r2SCAN+rVV10 with HSE06 band edges predicts that TaN(10-11) (P-62m) on a NaNO3(10-11) (R-3c) substrate (remark: this method failed a lab check: a barrier's change between two metals on one substrate) has an electron barrier of 1.82 eV and a hole barrier of 3.31 eV.

r2SCAN+rVV10 predicts that LaTe(100) (Fm-3m)/La4O4Se3(110) (Amm2) has a shortest distance across of 2.15 Å and an interface dipole of -0.664 eV.

r²SCAN gives Ge(110) with a PtSi overlayer an interface energy of 0.699 J/m².

r2SCAN+rVV10 gives IrGe(011) (Pnma)/YCrO3(001) (Pnma) (remark: this method failed a lab check: work of separation) a work of separation of 1.66 J/m².